Simulation summary

vdW-DF predicts that a sheet of Hf3ZrSeTe7 (Cm) (1 layer) (remark: doubtful: it includes the strain energy of another functional's geometry) has a formation energy per atom of -0.85 eV per atom.
r2SCAN predicts that cubic BaGa₂O₄ (#227) has a formation energy per atom of -2.12 eV per atom.
r²SCAN+SOC predicts that the (11-20) surface of Zr4C3P (R-3m) (5.1 Å film) has a workfunction of 3.64 eV.
r²SCAN+SOC gives Sc15Mo3N16F2 (P-1) (close pair) an electronic DOS in a window of about ±0.4 eV centered on the Fermi energy of 0.278 states/eV per atom.
r²SCAN+SOC predicts that the (110) face of tetragonal CaY₈ (#139) (film thickness 7.5 Å) has an electronic DOS in a window of about ±0.2 eV centered on the Fermi energy of 2.163 states/eV per atom.
PBEsol predicts that an Y dopant on a U site in tetragonal LiUN₂ (#141) (with 12.5% yttrium) has a lattice parameter a of 4.331 Å, a c lattice constant of 10.95 Å, an average distance from the dopant site to its 6 nearest neighbors of 2.362 Å and a relative change in mean atomic volume of -0.217 %.
PET-OMat-S (machine-learned potential) predicts that monoclinic In₃Ga₃N₅As (#8) has a θD from elastic constants of 370.2 K.
r2SCAN gives a neutral Zr vacancy in ZrCo4P2 (P42/mnm) (28-atom cell, from the pure elements) (remark: doubtful: it includes the strain energy of another functional's geometry) a defect formation energy of 3.78 eV.
LDA gives the (100) face of tetragonal Sc₂PdSi₂ (#127) (film thickness 12.6 Å) an electronic DOS in a window of about ±0.2 eV centered on the Fermi energy of 0.668 states/eV per atom.
PBEsol predicts that a neutral Mg vacancy defect (site 1 of 2) in monoclinic Mg₂HgZn₂S₅ (#8) (relative to the pure elements, supercell of 30 atoms) has a defect formation energy of 5.36 eV.
HISS gives a neutral Ru vacancy defect in tetragonal Zr₃RuFe₂ (#123) (supercell of 24 atoms) an electronic DOS in a window of about ±0.4 eV centered on the Fermi energy of 0.402 states/eV per atom, a spin polarization around the Fermi energy of -6.42 %, a net μ_spin per cell of 3.791 μ_B and a maximum atom-resolved spin moment of 1.866 μ_B.
BLYP gives the (112̄0) face of rhombohedral La₂CoAlO₆ (#148) (film thickness 5.4 Å) (remark: doubtful: it includes the strain energy of another functional's geometry) a γ_surf of 0.89 J m-2.
PBEsol gives monoclinic Sc₄N₂Se₃ (#12) (remark: without LO-TO splitting) a top zone-centre optical mode of 707 1/cm.
SevenNet-0 (machine-learned potential) predicts that monoclinic Pb₄CdSe₂STe₂ (#8) has an incompressibility of 43 GPa.
PET-OMat-S (machine-learned potential) predicts that the (112̄0) face of trigonal Pt₄Cu₃Al₃ (#156) (film thickness 6.2 Å) has a γ_surf of 1.24 J m-2.
LDA gives a sheet of HfS2Cl2 (C2/m) (2 layers) an E_vac − E_CBM of 4.58 eV.
PBEsol gives Gd substituting for Y in YIrZn (P31m) (1 in 9) a lattice parameter a of 7.021 Å, a c lattice constant of 3.892 Å, an average distance from the dopant site to its 11 nearest neighbors of 3.031 Å and a relative change in mean atomic volume of 0.135 %.
r²SCAN+SOC predicts that the (112̄0) face of hexagonal Ti₄AuGaC₂ (#187) (film thickness 7.6 Å) (remark: doubtful: it includes the strain energy of another functional's geometry) has a γ_surf of 2.29 J m-2.
r²SCAN+SOC gives the (010) face of orthorhombic Li₂TlCl₃ (#71) (film thickness 5.1 Å) a γ_surf of 0.12 J m-2.
LDA gives triclinic Ag₂AlGaSSe₃ (#1) a formation energy per atom of -0.54 eV per atom.
HSE06 gives the (11-20) surface of LaOH (R-3m) (10.0 Å film) a γ_surf of 0.84 J m-2.
PBEsol predicts that pyrochlore Sc₂Ge₂O₇ has a median optical transition energy of 7.838 eV.
PBEsol predicts that the (110) face of cubic BaAgAlH₆ (#216) (film thickness 10.8 Å) has a valence band maximum below the vacuum level of 4.44 eV.
r2SCAN gives the (100) face of tetragonal Sc₄Zr₅ (#139) (film thickness 9.5 Å) an electronic DOS in a window of about ±0.2 eV centered on the Fermi energy of 1.369 states/eV per atom.